Computed values

| Crystal | Space group | Case | Method | Result |
|---|---|---|---|---|
| ScPtAl | P-62m, hexagonal | - | BEEF-vdW | formation energy per atom -1.07 eV/atom |
| BaSrLa2Pt8 | Immm, orthorhombic | - | DFT-r2SCAN | formation energy per atom -0.99 eV/atom |
| Sr2ScSbO6 | C2/m, monoclinic | - | GAM | formation energy per atom -2.40 eV/atom |
| ZrAl3 | Pm-3m, cubic | under 12 GPa | HISS | lowest zone-center optical phonon frequency (negative if imaginary) 259.7 1/cm |